{"compound": "TaSe2", "space_group": "P-6m2", "system": "Pd substitutional on Ta (site 1 of 3), 1 in 16", "method": "rVV10", "remark": "doubtful: the cells may differ in a second way, such as a distortion that only some of them made, so their differences needn't come from the stated change", "substitution energy [eV]": 1.51}
{"compound": "Nb3Rh", "space_group": "Pm-3n", "system": "Ta substituting for Nb, 1 in 24", "method": "PET-MAD-S 1.6 (machine-learned potential)", "substitution energy [eV]": -0.01}
{"compound": "2H-CuAlO2", "space_group": "P6_3/mmc", "system": "Li substitutional on Cu, 1 in 8", "method": "PET-OMat-S (machine-learned potential)", "substitution energy [eV]": -1.90}
{"compound": "3R-LaCuO2", "system": "W substitutional on La, 1 in 8", "method": "DFT-HSE06", "remark": "doubtful: it includes the strain energy of another functional's geometry", "substitution energy [eV]": 7.32}
{"compound": "Nb6O", "space_group": "C2/m", "system": "C substitutional on O, 1 in 4", "method": "DFT-r2SCAN", "substitution energy [eV]": 3.19}
{"compound": "NaCrSe2", "space_group": "P-3m1", "system": "Co substitutional on Cr, 1 in 9", "method": "SCAN+rVV10", "remark": "doubtful: it includes the strain energy of another functional's geometry", "substitution energy [eV]": 1.56}
{"compound": "V6RhSi", "space_group": "Pm-3", "system": "Sn substitutional on Si, 1 in 4", "method": "DFT-PBEsol", "substitution energy [eV]": 1.71}
{"compound": "HfZrMoRh", "space_group": "F-43m", "system": "Ag substituting for Rh, 1 in 8", "method": "vdW-DF-C09", "remark": "doubtful: it includes the strain energy of another functional's geometry", "substitution energy [eV]": 1.60}
{"compound": "ScHfIr2", "space_group": "P4/mmm", "system": "Fe substituting for Ir, 1 in 16", "method": "DFT-r2SCAN", "substitution energy [eV]": 1.86}
{"compound": "GeSi5", "space_group": "Amm2", "system": "Sn substitutional on Ge, 1 in 12", "method": "MS0", "remark": "doubtful: it includes the strain energy of another functional's geometry", "substitution energy [eV]": 0.64}
{"compound": "TaMo3Se7Te", "space_group": "P1", "system": "P substitutional on Se (site 1 of 7), 1 in 14", "method": "rVV10", "substitution energy [eV]": 1.03}
{"compound": "AuTeH", "space_group": "P-1", "system": "Bi substitutional on Te, 1 in 12", "method": "rVV10", "substitution energy [eV]": 0.50}
{"compound": "Ti5Ta", "space_group": "P-62m", "system": "vanadium substitutional on Ta, 1 in 6", "method": "DFT-HSE06", "substitution energy [eV]": 0.22}
{"compound": "La2Rh3Ni", "space_group": "R-3m", "system": "Ag substituting for Rh, 1 in 12", "method": "DFT-PBEsol", "substitution energy [eV]": 0.89}
{"compound": "ordered GeSe0.5Te0.5", "space_group": "R3m", "system": "Br substitutional on Te, 1 in 7", "method": "DFT-HSE06", "remark": "doubtful: it includes the strain energy of another functional's geometry", "substitution energy [eV]": 0.58}
{"compound": "TlCr3Se5", "space_group": "P-1", "system": "Ni substitutional on Cr (site 3 of 4), 1 in 12", "method": "DFT-HSE06", "substitution energy [eV]": 1.23}
{"compound": "CaTiN2", "space_group": "Pmmn", "system": "Si substitutional on N (6-fold site), 1 in 16", "method": "DFT-r2SCAN", "substitution energy [eV]": 4.86}
{"compound": "PdNb2Se6", "space_group": "C2/m", "system": "Sb substituting for Se (site 2 of 3), 1 in 30", "method": "r2SCAN+D3(BJ)", "substitution energy [eV]": 1.75}
{"compound": "C-type La2O3", "system": "W substitutional on La (site 1 of 2), 1 in 16", "method": "r2SCAN+rVV10", "substitution energy [eV]": 7.03}
{"compound": "RhPd3As8", "space_group": "R-3", "system": "Pt substituting for Pd, 1 in 6", "method": "DFT-HSE06", "substitution energy [eV]": -0.70}
{"compound": "La2Ir4AsP3", "space_group": "P-4m2", "system": "Ge substitutional on As, 1 in 4", "method": "PET-MAD-S 1.6 (machine-learned potential)", "substitution energy [eV]": 0.09}
{"compound": "LiCd2AlSe4", "space_group": "I-4", "system": "Zn substitutional on Al, 1 in 5", "method": "WC", "remark": "doubtful: it includes the strain energy of another functional's geometry", "substitution energy [eV]": 2.00}
{"compound": "Zn3Ta2O8", "space_group": "C2/c", "system": "Hg substitutional on Zn (site 2 of 2), 1 in 6", "method": "SevenNet-l3i5 (machine-learned potential)", "substitution energy [eV]": 2.81}
{"compound": "K2BaBiH", "space_group": "P2/m", "system": "La substitutional on Ba, 1 in 6", "method": "PET-OMat-S+D3(BJ) (machine-learned potential)", "substitution energy [eV]": 0.76}
{"compound": "Ru2Si", "space_group": "Pnma", "system": "Fe substituting for Ru (site 2 of 2), 1 in 16", "method": "DFT-r2SCAN", "remark": "doubtful", "substitution energy [eV]": 0.37}
{"compound": "wadsleyite (Mg2SiO4)", "space_group": "Imma", "system": "Bi substitutional on Si, 1 in 4", "method": "WC", "remark": "doubtful: it includes the strain energy of another functional's geometry", "substitution energy [eV]": 7.27}
{"compound": "Zr6PdSn2", "space_group": "P31m", "system": "Bi substitutional on Sn, 1 in 6", "method": "DFT-HSE06", "substitution energy [eV]": 0.18}
{"compound": "Ga2Al4N3P3", "space_group": "Cm", "system": "Si substituting for Ga (4-fold site), 1 in 4", "method": "DFT-HSE06", "remark": "doubtful: it includes the strain energy of another functional's geometry", "substitution energy [eV]": 0.83}
{"compound": "C40 CrSi2", "space_group": "P6_222", "system": "Co substitutional on Si, 1 in 18", "method": "DFT (LDA)", "remark": "doubtful: it includes the strain energy of another functional's geometry", "substitution energy [eV]": 1.18}
{"compound": "AgNCO", "space_group": "P21/m", "system": "As substituting for O, 1 in 8", "method": "N12", "remark": "doubtful: it includes the strain energy of another functional's geometry", "substitution energy [eV]": 1.72}
{"compound": "BeHgS2", "space_group": "R3m", "system": "Ga substitutional on Hg, 1 in 13", "method": "PET-OMAD-S+D3(BJ) (machine-learned potential)", "substitution energy [eV]": -1.64}
{"compound": "Au7Ag5", "space_group": "C2/m", "system": "In substitutional on Ag (next to 5 Ag and 7 Au), 1 in 15", "method": "TM", "remark": "doubtful: it includes the strain energy of another functional's geometry", "substitution energy [eV]": -0.48}